First-principles data

Crystal & Space group & Functional & Calculated bandgap energy [eV] \\
\hline
K2Zn3H8 & P2_1/c & DD-r²SCANH with spin-orbit coupling & 6.1 \\
Al2VS4 & P-3m1 & hybrid DFT (HSE06) & 1.9 \\
Ga(OH)F2 & Pnma & hybrid DFT (HSE06) & 6.3 \\
LiCa7Mg15GaO24 & P3m1 & PBE0 & 6.0 \\